Calculated properties

Task: estimate the SevenNet-0 (machine-learned potential) result for ZnAgPt2Sc4 (R-3m).
Answer: formation energy -0.85 eV per atom

Q: What does hybrid DFT (HSE06) give for Ga5Ge (Cmmm)?
A: The density of states within about 0.2 eV of the Fermi energy is 0.321 states/eV per atom.

Q: What does DFT (LDA) give for a neutral O interstitial in Sr2AgGeSi2 (Fmmm) (24-atom cell, from the pure elements) (remark: doubtful: it includes the strain energy of another functional's geometry)?
A: The E_f is -3.98 eV.

Task: estimate the HISS result for Hf3Mo2Pd (Cmmm).
Answer: calculated band-gap energy 0.00 eV

Task: estimate the DFT-PBEsol result for Rh2CeGe2(100) surface (I4/mmm) (6.2 Å film).
Answer: surface energy σ 1.79 J/m²

Q: What does DFT (r2SCAN) give for Ni3CuRhTa (R3m)?
A: The calculated band-gap energy is 0.00 eV.

Q: What does DFT (r2SCAN) give for SnAg2BaS2Se2 (C2)?
A: The formation energy is -0.91 eV per atom.

Q: What does HSE06+D3 give for a sheet of CuP2BiSe6 (R-3) (2 layers)?
A: The cleaving energy is 0.25 J/m².